Simulation summary

We ran PBEsol with a finer k-mesh on r2SCAN+rVV10 geometries on a Pca2_1 Hf0.5Zr0.5O2(111) ferroelectric capacitor with Ir(111) electrodes under short-circuit boundary conditions (6 cation planes thick, ordered alloy, fcc Ir strained to fit the film, abrupt single-domain model, polarization counted from cubic fluorite, polarized from bottom to top, with one O vacancy just under cation plane 6 from the bottom (by its place in the cubic fluorite), on a site that is threefold in the bulk, one per 45 Å², neutral cell) (remark: not checked against measurements; the vacancy moved to another sort of site, and these values are for that one) and found that its vacancy formation energy (relative to O2 at 0 K, uncorrected) is 3.14 eV.
We ran PBEsol on r2SCAN+rVV10 geometries on the Pt(111)/wz-Al0.67Sc0.33N(0001)/Pt(111) heterostructure under short-circuit conditions (8 cation planes thick, ordered alloy with zigzag chains of the rarer cation, fcc Pt strained to fit the film, abrupt single-domain model, polarized from bottom to top, with one N vacancy in the layer of cation plane 2 from the bottom, one per 55 Å², neutral cell) (remark: not checked against measurements) and found that its vacancy formation energy (relative to N2 at 0 K, uncorrected) is 3.24 eV.
We ran PBEsol with a finer k-mesh on r2SCAN+rVV10 geometries on a shorted capacitor of polar (Pca21) Hf0.5Zr0.5O2 (001) between Ti-ended TiN(111) electrodes (8 cation planes thick, ordered alloy, rock-salt TiN strained to fit the film, abrupt single-domain model, polarization counted from cubic fluorite, polarized from bottom to top, with one O vacancy between cation planes 2 and 3 from the bottom, on a site that is threefold in the bulk, one per 79 Å², neutral cell) (remark: not checked against measurements; the film became distorted at an interface) and found that its vacancy formation energy (relative to O2 at 0 K, uncorrected) is 6.30 eV.